Computed values

r2SCAN with semicore states predicts that an O atom (bonded to 2 In and 1 Ga at 1.82 to 2.16 Å) in a-InGaZnO4 at a low density of 4.75 g/cm³ (defect-free, quenched sample 7) (remark: such values missed their lab check; a learned potential made the glass) has a C_Q(¹⁷O) of 4.91 MHz.